DFT results

| compound | symmetry | case | theory | result |
|---|---|---|---|---|
| Ti$_5$V$_2$O$_{13}$ | P$\bar{1}$ | - | r2SCAN+U | crystal density 4.36 g cm⁻³; E$_{hull}$ (compound itself excluded from the hull) 17 meV atom⁻¹ |
| α-AgGaO$_2$ | - | carriers: electrons | PBEsol, with HSE06's band energies | electron mobility along the highest-mobility axis (full matrix elements) 450 cm2/V·s; basal-plane electron mobility (tetragonal, trigonal or hexagonal crystal) 240 cm2/V·s; μ$_e$ along c 450 cm2/V·s; product of the electron mobility and the 3/2 power of the relative DOS effective mass 73 cm2/V·s; electron momentum relaxation time 66 fs; thermopower magnitude at an electron density of 10¹⁸ cm⁻³ from the same model 320 uV/K |
| GdAu3O6 | P-3m1 | gap: HSE06, wavelength: 589, thickness: 500 | DFT (r2SCAN) | calculated Kane energy at the minimum direct band gap 0.46 eV |
| L10 MnPt | - | - | DFT (r2SCAN) | crystal density 14.11 g cm⁻³; E$_{hull}$ (compound itself excluded from the hull) -173 meV atom⁻¹; cohesive energy per atom 5.21 eV atom⁻¹; total DOS at the Fermi energy 0.09 per eV per atom |